Simulation summary

Task: estimate the r2SCAN+rVV10 result for I₁₀OsTb₆ (#2).
Answer: rms displacement along one axis at 298 K (Tb) 0.110 Å, rms displacement along one axis at 298 K (Os) 0.092 Å and rms displacement along one axis at 298 K (I) 0.139 Å

Task: estimate the PBEsol + spin-orbit coupling result for PdSnY (#189).
Answer: superconducting temperature at other mu star (0.10) 0.00 K and superconducting temperature at other mu star (0.16) 0.00 K